DFT results

[ωB97M-V/SMD//B3LYP-D4] Si–O bond-breaking step in the wet etching of SiO2 (modeled by the Si(OH)F2-OSiH3 cluster) by aqueous HF with H3PO4, associative reaction path, 1 M etchant as a preformed complex, 3 added explicit waters (remark: this method missed its lab check): zero-point component ΔE_ZPE of the Gibbs activation energy at 25 °C = 9.4 kJ mol⁻¹, finite-temperature enthalpy correction to the Gibbs free energy barrier (without ZPVE) at 25 °C = -4.8 kJ mol⁻¹